DFT results

GFN1-xTB (tight binding) predicts that Ti7C3N4 (I4mm, #107) (at 4.5 GPa) has a mean atomic volume of 9.3 Å³/atom.